Compound & Symmetry & System & Method & Result \\
\hline
CuFe$_{2}$Ti$_{3}$(PO$_{4}$)$_{6}$ & P1 & - & r2SCAN+U & gap slope with pressure -0.7 meV/GPa; calculated gap slope with log volume 0.09 eV; calculated least direct gap slope with log volume 0.14 eV; log moment slope with log volume -0.02; hydrostatic bulk modulus 130 GPa \\
SrPdAsO$_{6}$ & P312 & - & r2SCAN & colour CIELAB (L*) 48; colour CIELAB (a*) -4; colour CIELAB (b*) -10; colour CIELAB (C*) 11 \\
YFe$_{6}$Si$_{6}$ & P6/mmm & - & r2SCAN & plasma frequency 2.10 eV; rms Fermi velocity 2.55 ×10⁵ m/s; resistivity times mean free path 30.3 ×10⁻¹⁶ Ω m²; lowest plasma frequency 1.68 eV; highest plasma frequency 2.28 eV; resistivity times mean free path along best axis 26.9 ×10⁻¹⁶ Ω m² \\
ScZrFeRh & P4mm & - & r2SCAN & states at the Fermi level 0.30 per eV per atom \\
Ag$_{2}$CoSn$_{3}$Se$_{8}$ & R$\bar{3}$m & Sn-119 Mossbauer data & r2SCAN & isomer shift against CaSnO3 or SnO2 (Sn) 1.66 mm/s; quadrupole splitting (Sn) 0.34 mm/s; field gradient Vzz (Sn) -3.89 ×10²¹ V/m²; field gradient's asymmetry (Sn) 0.62 \\
Y$_{3}$Mg$_{3}$RhAl$_{2}$ & P$\bar{6}$2m & - & r2SCAN & mean Bader charge (Y) 1.48 e; mean Bader charge (Mg) 1.35 e; mean Bader charge (Rh) -3.53 e; mean Bader charge (Al) -2.49 e \\
Ba2SnTaO6 & I4/m & - & r2SCAN & formation energy -2.78 eV/atom \\
Sr3YNi2O8 & Amm2 & - & HSE06 & sizes of the largest moments within atomic spheres (Ni) 0.94 μB; sizes of the largest moments within atomic spheres (O) 0.16 μB \\
ThSn2F8 & C2/m & - & r2SCAN+rVV10 shifted to the HSE06 gap & refractive index at long wavelengths 1.79; electronic permittivity 3.20; refractive index at 589 nm 1.82; birefringence at long wavelengths 0.025; birefringence at 589 nm 0.029; Abbe number 35 \\
Mn$_{3}$Pd$_{6}$Zn & P$\bar{1}$ & - & r2SCAN & states at the Fermi level 0.33 per eV per atom \\
SrMnInBr$_{5}$ & C2/c & - & r2SCAN+U+rVV10 & hole mass (at 9° from [101]) 3.2 m_e; hole mass (along b) 3.6 m_e; hole mass (at 3° from [10−1]) 24 m_e \\
Ti$_{2}$Rh$_{2}$Zn$_{3}$ & C2/m & - & r2SCAN & shear modulus 52.4 GPa; Young's modulus 139 GPa; Poisson ratio 0.33; density 8.01 g/cm³; hydrostatic bulk modulus 125 GPa; universal anisotropy index 1.3 \\
Ni$_{4}$In & I4/m & - & r2SCAN & unscreened plasma energy of free electrons 5.20 eV; lowest plasmon 12.17 eV; plasmonic quality −ε1/ε2 at 633 nm 0.55; sunlight absorbed by an opaque piece 33 %; daylight through a 10 nm film 27 %; width of hyperbolic range 0.00 eV \\
TaW & P21/m & - & r2SCAN & colour CIELAB (L*) 79; colour CIELAB (a*) 1; colour CIELAB (b*) 3; colour CIELAB (C*) 3 \\
MgZn4 & Cmcm & - & r2SCAN & shear modulus 28.2 GPa; Young's modulus 74.7 GPa; Poisson ratio 0.33; density 6.08 g/cm³; hydrostatic bulk modulus 69.2 GPa; universal anisotropy index 1.1 \\
Hf2RhAu & P4/mmm & - & r2SCAN & states at Fermi level with spin-orbit coupling 0.78 per eV per atom \\
Tl2ErF5 & Immm & - & r2SCAN & mean electron effective mass 0.64 m_e \\
La$_{2}$Fe$_{5}$B$_{4}$ & Fmmm & - & r2SCAN & site moments (La) -0.06 μB \\
Ca$_{3}$Rh & Pnma & - & r2SCAN & interband ε2 (3 eV) 7.1; interband ε2 (5 eV) 2.3 \\
FeCo$_{7}$ & Fmmm & - & r2SCAN & wavelength (dip in reflectance) 440 nm; reflectance (dip in reflectance) 53 % \\
ErSi & Cmcm & - & r2SCAN & states at the Fermi level per eV per atom of its element (Er 5d) 0.68; states at the Fermi level per eV per atom of its element (Si 3p) 0.15 \\
Sr2UNpO6 & P21/c & - & r2SCAN+U & electron density of states mass 1.7 m_e; effective density of conduction states at 300 K 5.7e+19 per cm³; distance to the next conduction band of its spin 0.02 eV; distance to the conduction bottom of the other spin 0.41 eV; hole mass 6.1 m_e; hole density of states mass 3.1 m_e \\
Ba$_{4}$Pd$_{2}$Si$_{21}$ & Ama2 & - & r2SCAN & formation energy -0.30 eV/atom \\
Ti$_{5}$Ir$_{4}$Zn & P4/mmm & - & r2SCAN & mean interband ε2 from 800 to 2500 nm 34 \\
Li4Y3SbSe8 & R-3m & - & r2SCAN & nearest neighbours (Li–Se) 2.84 Å; nearest neighbours (Sb–Se) 2.86 Å; nearest neighbours (Y–Se) 2.86 Å \\
BaYB12 & P4/mmm & - & r2SCAN & reflectance (450 nm) 28 %; reflectance (550 nm) 22 %; reflectance (633 nm) 14 %; reflectance (650 nm) 13 % \\
Ca$_{2}$Ag$_{3}$GaAl$_{4}$ & P$\bar{4}$m2 & - & r2SCAN & nearest neighbours (Ag–Al) 2.54 Å; nearest neighbours (Ga–Al) 2.62 Å; nearest neighbours (Ca–Al) 3.29 Å \\
Pt$_{2}$Ga$_{3}$ & P$\bar{3}$m1 & - & r2SCAN & plasma frequency 5.43 eV; rms Fermi velocity 8.62 ×10⁵ m/s; resistivity times mean free path 15.7 ×10⁻¹⁶ Ω m²; lowest plasma frequency 4.08 eV; highest plasma frequency 5.99 eV; resistivity times mean free path along best axis 13.1 ×10⁻¹⁶ Ω m² \\
ZnSc$_{2}$Se$_{4}$ spinel & - & - & r2SCAN & shear modulus 29.8 GPa; Young's modulus 78.2 GPa; Poisson ratio 0.31; density 4.70 g/cm³; hydrostatic bulk modulus 68.5 GPa; universal anisotropy index 0.32 \\
Ta4AuSiC2 & P-6m2 & - & r2SCAN & states at Fermi level with spin-orbit coupling 0.38 per eV per atom \\
LaAg2Zn & Fm-3m & - & r2SCAN & mean Bader basin volume (La) 21.4 Å³; mean Bader basin volume (Ag) 23.7 Å³; mean Bader basin volume (Zn) 19.5 Å³ \\
Ca$_{5}$Ta$_{4}$O$_{15}$ & P$\bar{3}$m1 & - & r2SCAN shifted to the HSE06 gap & onset of direct absorption at 1 per μm 5.21 eV; calculated onset above band gap 0.67 eV; onset of direct absorption at 10 per μm 5.47 eV; direct absorption at 589 nm 0.00 per μm; efficiency of an ideal solar cell 0.5 μm thick by direct absorption 0.0 % \\